Q: What does r²SCAN give for Cl replacing Co at the coincidence-site interface joining the (001) face of B20 CoSi to the (110) face of body-centred cubic Ta (1 solute per 1.15 nm², 6:15 surface unit cell match, twist angle 1°, Ta strain 2.7% and -3.2%) (remark: not checked against measurements; an idealized interface, with no sites tried inside the Ta; r2SCAN probably overstates its magnetism; the host has moments that may be an artifact; the interface was relaxed in a higher electronic state; the conductor would break within itself first)?
A: The free-surface segregation energy from a substitutional site in bulk CoSi (negative if bound) (solute on the Ta fracture surface) is -9.04 eV.

Task: estimate the harmonic transition-state theory on RPBE//rev-vdW-DF2 result for the elementary step CH3CH(CH3)OH* + * → CH3CH(CH2)OH* + H* on Pt(111).
Answer: log10 of the backward rate constant in s⁻¹ (300 °C, per site at unit coverages) 5.6 and log10 of the reaction probability per collision from the gas (300 °C) -14.1

Q: What does PBEsol give for intergranular nitrogen diffusion along the Σ3(112)[1-10] symmetrical tilt boundary in fcc copper (remark: the same calculation in r2SCAN missed its lab check)?
A: The energy of the substitutional N above the most stable state of N there is 0.58 eV and the energy of the interstitial N above the most stable state of N there is 0.00 eV.

Task: estimate the DD-PBE0 on HSE06 geometries result for Cr on Ga's site in zinc-blende GaAs (F-43m) (charge -1, spin 2, about Cs symmetry, nucleus: Cr with 4 As at 2.48 to 2.51 Å, part of the defect and with the most spin) (remark: transition-metal guests' couplings missed their lab check; the orbital term is left out, and may be large).
Answer: isotropic ⁵³Cr hyperfine coupling a 11.9 MHz and axial ⁵³Cr hyperfine coupling b (A∥ = a + 2b) -3.16 MHz

Q: What does ωB97X-D3(BJ) give for gaseous Rh(SiClF2)Cl2?
A: The dipole moment is 1.42 D.

Q: What does B3LYP-D4/C-PCM with no outer waters give for [Hg(HSO4)(H2O)5]⁺(aq) (octahedral, singlet, ligand bound by 1 sulfuryl O, protonated at sulfuryl O; ligand, in any protonation state: sulfate)?
A: The bond length from Hg to the ligand's sulfuryl O is 2.457 Å, the shortest bond length from Hg to water is 2.348 Å and the longest bond length from Hg to water is 2.545 Å.

Task: estimate the r2SCAN ΔSCF result for an In atom (with a share of the trapped electrons; neighbours O at 2.07, 2.16, 2.24 and 2.38 Å; nearest metal In at 2.90 Å; 3.94 Å from the defect) at interstitial H (charge -1; as a hydroxyl; nearest metals Zn at 2.3 Å, Zn at 2.4 Å, Zn at 2.5 Å, In at 2.9 Å and Zn at 2.9 Å) in amorphous indium gallium zinc oxide with an atomic ratio of In:Ga:Zn = 5:1:6 (remark: not checked against measurements; a learned potential made the glass; it may ionize in a larger cell; metals trap two of the electrons, and in HSE06 such forms are almost never as stable as charge +1; includes a lasting rearrangement of the glass; without the cell's charged background, about 0.2 eV higher per unit of positive charge).
Answer: core-level In 3d binding-energy shift (relative to its element's mean in the defect-free film) -0.74 eV

Task: estimate the HSE06 result for a complex of a F interstitial defect and a Zn atom occupying a Ga lattice site in alpha-GaN (-1 charge state, S = 1/2, symmetry close to Cs).
Answer: net spin on all the F atoms 0.07 electrons, net spin on all the Ga atoms -0.01 electrons, net spin on all the N atoms 0.94 electrons and net spin on all the Zn atoms 0.00 electrons

Task: estimate the spin-polarized r2SCAN+rVV10 on geometries relaxed without spin result for a short-circuited Mo(110)/Hf0.5Zr0.5O2(001)/Mo(110) capacitor with a polar Pca2_1 film (8 cation planes thick, ordered alloy, bcc Mo strained to fit the film, abrupt single-domain model, polarization counted from cubic fluorite, with Mo in place of all the outermost cations and 1 O added for each outermost cation at its top interface, polarized toward the top interface) (remark: the same calculation in HSE06 missed its lab check).
Answer: electron barrier (interface that the polarization points away from) 1.65 eV, electron barrier (interface that the polarization points toward) 2.37 eV, hole barrier (interface that the polarization points away from) 2.97 eV and hole barrier (interface that the polarization points toward) 2.26 eV

Q: What does PBEsol on HSE06 geometries give for a complex of a Be atom occupying a Si lattice site and a B atom occupying a C lattice site in 4H-SiC (4H polytype, charge 0, spin 1/2, on the hexagonal site of Si and the quasi-cubic site of C, about Cs symmetry, nucleus: Si with 3 C at 1.87 to 1.90 Å and 1 B at 1.93 Å, 1.93 Å from the atom with the most spin) (remark: this charge is never the stable one; probably depends on the cell's size)?
A: The net spin on the atom (in its Voronoi cell) is 0.003 electrons.

Q: What does binary-encounter-Bethe (BEB) theory on G0W0 levels//ωB97X-D3(BJ) give for gaseous PO2Br (name: bromodioxophosphorus) (remark: not checked against measurements)?
A: The total electron-impact ionization cross section at 12 eV is 0.00182 Å², the total electron-impact ionization cross section at 15 eV is 0.699 Å², the total electron-impact ionization cross section at 20 eV is 2.65 Å², the total electron-impact ionization cross section at 30 eV is 5.60 Å², the total electron-impact ionization cross section at 50 eV is 8.28 Å² and the total electron-impact ionization cross section at 70 eV is 9.02 Å².

Q: What does r²SCAN give for LiF (Fm-3m) (in tension along [110], other stresses relaxed)?
A: The distance between the Li-F neighbours that the load stretches most (at 0% tensile strain) is 1.995 Å, the distance between the Li-F neighbours that the load stretches most (at 1% tensile strain) is 2.004 Å, the distance between the Li-F neighbours that the load stretches most (at 2.5% tensile strain) is 2.018 Å, the distance between the Li-F neighbours that the load stretches most (at 5% tensile strain) is 2.043 Å, the distance between the Li-F neighbours that the load stretches most (at 7.5% tensile strain) is 2.068 Å and the distance between the Li-F neighbours that the load stretches most (at 10% tensile strain) is 2.095 Å.